DFT results

## Cu1 Ga8 Lu2 (P4/mmm)
PBE results
formation energy from the elements: -0.4 eV atom⁻¹

## B2 Ir3 Pt3 Ti2 (P4mm)
PBE results
formation energy from the elements: -0.4 eV atom⁻¹

## chalcopyrite CuGaTe2 (I-42d)
PBEsol+D3(BJ) results
remark: doubtful: it includes the strain energy of another functional's geometry
formation energy from the elements: -0.2 eV atom⁻¹
measured: formation enthalpy -168.2 kJ/mol

## Ba1 H6 Pb1 (R-3m)
SCAN results
remark: doubtful: it includes the strain energy of another functional's geometry
formation energy from the elements: 0.1 eV atom⁻¹

## Cu1 W1 (R-3m)
MACE-MPA-0 (machine-learned potential) results
formation energy from the elements: 0.4 eV atom⁻¹

## NbWN2I2 (Cm)
MACE-MPA-0 (machine-learned potential) results
remark: doubtful: it includes the strain energy of another functional's geometry
formation energy from the elements: 0.0 eV atom⁻¹

## Pt4GeSi3 (Pm)
r²SCAN results
remark: doubtful: it includes the strain energy of another functional's geometry
formation energy from the elements: -0.6 eV atom⁻¹

## In1 N4 Sc3 (Pm-3m)
PET-MAD-S 1.6 (machine-learned potential) results
formation energy from the elements: -1.6 eV atom⁻¹

## α-Sr2VO4 (I4/mmm)
r²SCAN results
formation energy from the elements: -3.1 eV atom⁻¹

## Nb1 Ti5 (Pmm2)
PBE results
remark: doubtful: it includes the strain energy of another functional's geometry
formation energy from the elements: 0.0 eV atom⁻¹

## Hf1 O4 Zr1 (P4/mmm)
PBEsol results
remark: doubtful: it includes the strain energy of another functional's geometry
formation energy from the elements: -3.6 eV atom⁻¹

## ZrTiSi2 (P21/m)
WC results
formation energy from the elements: -0.9 eV atom⁻¹

## O6 Pb1 Sn2 Zr1 (Fm-3m)
PBE results
remark: doubtful: it includes the strain energy of another functional's geometry
formation energy from the elements: -1.5 eV atom⁻¹

## Hf1 O6 Pb2 Zr1 (Cm)
vdW-DF2 results
formation energy from the elements: -2.9 eV atom⁻¹

## TaSiC2 (P3m1)
PBE results
remark: doubtful: it includes the strain energy of another functional's geometry
formation energy from the elements: 0.0 eV atom⁻¹

## Se5 Sn3 Te1 (P3m1)
MACE-MPA-0 (machine-learned potential) results
remark: doubtful: it includes the strain energy of another functional's geometry
formation energy from the elements: -0.3 eV atom⁻¹